Computed values

amorphous InGaZnO4 (cooled at 270 K/ps), In atom (bonded to 6 O; 2.52 Å from the defect) at interstitial H (charge -1; as a hydroxyl; nearest metals Ga at 2.4 Å, In at 2.5 Å, Zn at 2.5 Å, In at 2.8 Å and In at 2.8 Å) | r2SCAN meta-GGA (remark: not checked against measurements; a learned potential made the glass; metals trap two of the electrons, and in HSE06 such forms are almost never as stable as charge +1; includes a lasting rearrangement of the glass; without the cell's charged background, about 0.2 eV higher per unit of positive charge; with the core hole its sign may differ) | initial-state In 1s core-level shift (CLS) from the mean In binding energy in the defect-free film: 0.42 eV | initial-state indium 1s core-electron binding energy minus that of the same atom without the defect: 0.08 eV